Simulation summary

Q: What does r²SCAN give for CuRhTi (space group C2/c) (+4.5% biaxial strain in the (010) plane)?
A: The maximum distance from Rh to its first-shell neighbors is 3.079 Å and the strain along the (010) plane normal is -3.105 %.